rev-vdW-DF2 gives the reaction Rh(CH2CHCHCH2)(Cp)* → Rh(cyclo[CCHCHCHCH])(CH2CHCHCH2)* + H* on Rh(111) precovered with 12.7 H per nm² (simulation cell of 1.57 nm² in the surface plane) (remark: this method missed its lab check on clean surfaces' barriers; an adsorbate's ring lies on the surface, and has nearly left its metal; an adsorbed state may be short-lived; the barrier may be too high, as the path starts above the reactants' lowest state) an activation barrier from the adsorbed reactant of 1.47 eV. RPBE predicts that a Cl-for-Al substitution in PtAl2 in No. 225 (remark: not checked against measurements) has a formation energy relative to that of Cl's most stable site (extreme Pt-rich limit, where a native defect costs no energy) of 0.62 eV. r²SCAN with semicore states predicts that an O atom (bonded to 2 In and 1 Ga at 1.90 to 2.20 Å) in amorphous In-Ga-Zn-O (In:Ga:Zn = 3:2:1) (pristine, quenched model 7) (remark: such values missed their lab check; a learned potential made the glass; the sign means little, as η is near 1) has a quadrupole coupling C_Q of ¹⁷O of 5.16 MHz. r²SCAN+rVV10 with HSE06 band edges gives Ti on As's site in α-As2Te3 in C2/m (on the 4i site with 6 Te neighbours at a mean 2.87 Å, in the growth that favours it most, with chemical potentials relative to the elements of -2.48 eV for Ti and 0 eV for As) (remark: the defect may not keep this charge in a larger cell; not checked against measurements) a formation energy with Fermi level at valence band top (charge -2) of 2.52 eV. LAK with a full core hole on r²SCAN geometries gives an O atom (neighbours In at 2.16 Å (which has 5 O), In at 2.16 Å (5 O), In at 2.26 Å (5 O), In at 2.27 Å (6 O); 2.71 Å from the defect) at an O vacancy (charge +2; the missing O was bonded to 3 In; nearest metals In at 2.1 Å, In at 2.3 Å, In at 2.4 Å, In at 3.0 Å and In at 3.2 Å) in amorphous In-Ga-Zn-O (In:Ga:Zn = 5:1:6) (remark: such values missed their lab check; a learned potential made the glass) a shift of the onset of the O K-edge absorption (relative to the same atom without the defect) of -0.69 eV and a shift of the centroid of the O K-edge absorption (relative to the same atom without the defect) of 0.17 eV. optB86b-vdW on r²SCAN geometries predicts that Sc migration by the vacancy mechanism in NiSi in Pnma (on Ni's site, paired with a vacancy of Ni, axes b < a < c) (remark: not checked against measurements; an upper bound; activation energies built on it missed their lab check) has a migration barrier (along [010]) of 2.30 eV, a upper bound on the migration barrier (in all three dimensions) of 2.89 eV and a top of the highest hop in which the guest moves (above the lowest guest-vacancy pair) of 0.62 eV. PBEsol on HSE06 geometries gives the Ti$_{Zr}$-O$_{i}$ complex in monoclinic zirconia in #14 (charge -1, spin 1/2, about C1 symmetry, nucleus: Ti with 7 O at 1.84 to 2.61 Å, part of the defect, 3.64 Å from the atom with the most spin) (remark: transition-metal guests' couplings missed their lab check; this charge is never the stable one) an isotropic ⁴⁷Ti hyperfine coupling a of -0.17 MHz and an axial ⁴⁷Ti hyperfine coupling b (A∥ = a + 2b) of -0.08 MHz. r²SCAN on r²SCAN+rVV10 geometries gives a surface O atom (bonded to 4 La; 0.8 Å below the adsorbate-free surface's top heavy atom) beside intact adsorbed HfCl4 on clean (0001) surface of hexagonal La$_2$O$_3$ (surface concentration Γ = 0.83 nm⁻²) a Bader charge of O (ground state) of -1.36 e. ωB97M-V//ωB97X-D3(BJ) gives the gas-phase ligand exchange Ti(CH3)2Cp2 + AlH3 → TiH(CH3)2Cp + AlH2Cp (remark: not checked against measurements) a transition-state enthalpy at 298 K (relative to the separated reactants, singlet path, step 2 of 2) of 20.0 kJ/mol. HSE06 ΔSCF on r²SCAN+rVV10 geometries gives a Si atom (in H2ISi; bonded to 2 H and I, and to O of the surface) of reacted SiH2I2 (split into H2ISi (on O) and I (on Ti)) on OH-terminated anatase TiO$_2$(001) (4.7 terminal OH nm⁻²) (surface concentration Γ = 0.78 nm⁻²) (remark: not checked against measurements; the real surface's full reconstruction is left out; other products may be lower) a core-level Si 2p3/2 binding-energy shift (relative to Si bonded to 2 H and 2 I in gaseous SiH2I2) of -1.23 eV. r²SCAN on HSE06 geometries gives the Ga$_{In}$-N$_{O}$ complex in bixbyite indium oxide in #206 (charge +3, spin 1, on the In site with 6 O at a mean 2.19 Å, about C1 symmetry, nucleus: In with 6 O at 2.09 to 2.44 Å, 3.3 Å from the atom with the most spin) (remark: the ground state is unsure) a quadrupole coupling eQVzz/h of ¹¹⁵In of 197 MHz and a net spin on the atom (in its Voronoi cell) of 0.008 electrons. CCSD(T)//ωB97X-D3(BJ) predicts that the gas-phase dissociation SiF3(NHtBu) → SiF3 + NHtBu (remark: not checked against measurements) has a bond dissociation energy at 0 K of 4.92 eV. HSE06 on r²SCAN geometries predicts that an O atom (neighbours In at 2.02 Å (which has 4 O), In at 2.08 Å (5 O), In at 2.32 Å (6 O), In at 2.44 Å (6 O); 2.48 Å from the defect) at an O vacancy (charge +2; the missing O was bonded to 3 In; nearest metals In at 2.3 Å, In at 2.3 Å, In at 2.4 Å, Zn at 3.1 Å and In at 3.6 Å) in amorphous In-Zn mixed oxide with a molar In-to-Zn ratio of 2:1 (remark: such values missed their lab check; a learned potential made the glass) has a quadrupole coupling C_Q of ¹⁷O of -2.74 MHz and a field-gradient asymmetry η of 0.76. LAK on r²SCAN geometries gives an In atom (bonded to 5 O; 2.73 Å from the defect) at interstitial H (charge +1; as a hydroxyl; nearest metals Zn at 2.4 Å, Zn at 2.5 Å, Zn at 2.5 Å, Zn at 2.6 Å and In at 2.7 Å) in amorphous In-Zn mixed oxide with a molar In-to-Zn ratio of 1:5 (remark: such values missed their lab check, which had only other elements; a learned potential made the glass) a quadrupole coupling C_Q of ¹¹⁵In of 113 MHz. HSE06 on r²SCAN geometries gives an In atom (bonded to 5 O; 3.53 Å from the defect) at an O vacancy holding one H (charge +1; as H on metal; the missing O was bonded to 1 Ga and 3 Zn; nearest metals Ga at 1.7 Å, Zn at 2.0 Å, Zn at 2.1 Å, Zn at 2.6 Å and Zn at 3.4 Å) in amorphous In-Ga-Zn-O (In:Ga:Zn = 1:3:6) (remark: such values missed their lab check, which had only other elements; a learned potential made the glass; the sign means little, as η is near 1) a quadrupole coupling C_Q of ¹¹⁵In of 150 MHz. r²SCAN with semicore states predicts that an O atom (bonded to 4 In at 2.10 to 2.34 Å) in amorphous In-Zn mixed oxide with a molar In-to-Zn ratio of 5:1 (pristine, quenched model 6) (remark: such values missed their lab check; a learned potential made the glass) has a quadrupole coupling C_Q of ¹⁷O of -2.09 MHz.